We ran DFT (PBEsol) on CsBrF2 (space group R-3m) and found that its volume per atom is 31 A^3/atom.
When ordered Si0.4Ge0.6 (space group C2/m) is calculated with DFT (PBEsol), the ΔE_f is 0.0 eV atom⁻¹.
We ran v2-sregTM on ordered Cd0.5Hg0.5Se0.5Te0.5 (space group P-6m2) (remark: doubtful: the gap is so narrow that the bands may be inverted) and found that its hole eff. mass (directional harmonic avg.) is 0.236 m_0.
When Nb4Pt (space group Fmmm) is calculated with MS-PBEl, the volume per atom is 17 A^3/atom.
We ran rVV10 on YbOCl (space group R-3m) and found that its volume per atom is 19 A^3/atom.
We ran DFT (r2SCAN) on Al2CO (space group P-4m2) ((001) biaxial strain, ε = +1%) and found that its strain energy E_s is 1.615 meV/atom and its mean biaxial stress (tension positive) is 2.405 GPa.
We ran hybrid DFT (HSE06) on NiSr (space group P63/mmc) and found that its theoretical band-gap energy is 0.0 eV.
When Sr2AuGe (space group Amm2) is calculated with DFT (r2SCAN), the electron-phonon coupling strength λ is 0.459 and the mean free path of electrons at 300 K is 4.471 nm.
We ran DFT (PBEsol) on AlGa2Bi2Sb5 (space group R3m) and found that its ΔE_f is 0.1 eV atom⁻¹.
We ran PBEsol+SOC on Ru4CrTa3 (space group Im-3m) and found that its D(E) averaged from about 0.2 eV below to about 0.2 eV above E_F is 0.732 states/eV per atom, its largest local spin magnetic moment μ_spin is 2.920 μ_B and its maximum absolute local orbital moment is 0.006 μ_B.
We ran DFT (PBEsol) on monoclinic Cu2SiS3 (space group Cc) and found that its volume per atom is 17 A^3/atom.
When VTaCSi (space group P-3m1) is calculated with PET-OMAD-S (machine-learned potential) (remark: without LO-TO splitting), the top zone-centre optical mode is 680 1/cm.
When CuCdLa2 (space group Amm2) is calculated with SG4, the ΔE_f is -0.1 eV atom⁻¹.
We ran hybrid DFT (HSE06) on Ga2Mn2YC (space group P4/mmm) and found that its theoretical band-gap energy is 0.0 eV.
When Al2Pt3Mo (space group P4/mmm) is calculated with hybrid DFT (HSE06), the D(E) averaged from about 0.2 eV below to about 0.2 eV above E_F is 0.365 states/eV per atom, the VRH shear modulus G is 97.28 GPa, the E_VRH is 256.9 GPa, the single-crystal elastic constant C11 is 440.4 GPa, the single-crystal elastic constant C12 is 82.31 GPa and the single-crystal elastic constant C13 is 193.7 GPa.
We ran HISS on AlGa4LuP6 (space group P3m1) and found that its volume per atom is 21 A^3/atom.